Simulation summary

formula, case, functional, remark, result
amorphous phase of In-Ga-Zn-O with 10:1:1 cation stoichiometry, "In atom (bonded to 5 O; 2.78 Å from the defect) at an O vacancy holding two H (charge +2; as one H on metal and a hydroxyl; the missing O was bonded to 3 In and 1 Ga; nearest metals Ga at 1.8 Å, In at 2.2 Å, In at 2.5 Å, In at 2.8 Å and In at 3.6 Å)", LAK on r2SCAN geometries, "such values missed their lab check, which had only other elements; a learned potential made the glass; includes a lasting rearrangement of the glass; the sign means little, as η is near 1", quadrupole coupling C_Q of ¹¹⁵In 131 MHz
amorphous phase of In-Ga-Zn-O with 3:2:1 cation stoichiometry, "In atom (bonded to 5 O; to 6 O without the defect; 2.40 Å from the defect) at an O vacancy holding one H (charge -1; as H on metal; the missing O was bonded to 1 In, 1 Ga and 2 Zn; nearest metals Ga at 1.8 Å, Zn at 2.1 Å, In at 2.4 Å, Zn at 2.7 Å and Ga at 3.2 Å)", HSE06 on r2SCAN geometries, "such values missed their lab check, which had only other elements; a learned potential made the glass; it may ionize in a larger cell; metals trap two of the electrons, and in HSE06 such forms are almost never as stable as charge +1", quadrupole coupling C_Q of ¹¹⁵In -218 MHz
amorphous phase of In-Ga-Zn-O with 3:1:1 cation stoichiometry, "In atom (bonded to 5 O; 2.89 Å from the defect) at an O vacancy holding one H (charge +1; as H on metal; the missing O was bonded to 3 In and 1 Zn; nearest metals In at 2.1 Å, In at 2.2 Å, Zn at 2.2 Å, In at 2.4 Å and Ga at 2.9 Å)", LAK on r2SCAN geometries, "such values missed their lab check, which had only other elements; a learned potential made the glass", quadrupole coupling C_Q of ¹¹⁵In 190 MHz
amorphous oxide of In and Ga in the atomic ratio 3:1, "In atom (bonded to 5 O at 2.08 to 2.19 Å), pristine structure from quench run 5", HSE06 on r2SCAN geometries, "such values missed their lab check, which had only other elements; a learned potential made the glass", quadrupole coupling C_Q of ¹¹⁵In 224 MHz
amorphous oxide of In and Zn in the atomic ratio 1:5, "In atom (bonded to 5 O; 3.65 Å from the defect) at an O vacancy holding two H (charge +2; as one H on metal and a hydroxyl; the missing O was bonded to 2 In and 2 Zn; nearest metals Zn at 1.8 Å, In at 2.4 Å, In at 2.4 Å, Zn at 2.8 Å and Zn at 3.6 Å)", DFT (r2SCAN), "such values missed their lab check, which had only other elements; a learned potential made the glass", quadrupole coupling C_Q of ¹¹⁵In 323 MHz; field-gradient asymmetry η 0.68
amorphous phase of In-Ga-Zn-O with 2:1:1 cation stoichiometry, "In atom (bonded to 6 O; 3.29 Å from the defect) at an O vacancy (charge +2; the missing O was bonded to 3 In and 1 Ga; nearest metals In at 2.2 Å, In at 2.3 Å, Ga at 2.4 Å, In at 2.5 Å and In at 3.3 Å)", DFT (r2SCAN), "such values missed their lab check, which had only other elements; a learned potential made the glass; the sign means little, as η is near 1", quadrupole coupling C_Q of ¹¹⁵In 171 MHz; field-gradient asymmetry η 0.90
amorphous oxide of In and Ga in the atomic ratio 1:5, "In atom (bonded to 6 O; to 5 O without the defect; 3.28 Å from the defect) at an O vacancy holding one H (charge +1; as H on metal; the missing O was bonded to 1 In and 2 Ga; nearest metals Ga at 1.7 Å, In at 2.1 Å, Ga at 2.3 Å, Ga at 3.2 Å and Ga at 3.4 Å)", HSE06 on r2SCAN geometries, "such values missed their lab check, which had only other elements; a learned potential made the glass", quadrupole coupling C_Q of ¹¹⁵In 158 MHz
amorphous oxide of In and Zn in the atomic ratio 2:1, "In atom (bonded to 5 O at 2.06 to 2.24 Å), pristine structure from quench run 4", HSE06 on r2SCAN geometries, "such values missed their lab check, which had only other elements; a learned potential made the glass", quadrupole coupling C_Q of ¹¹⁵In 363 MHz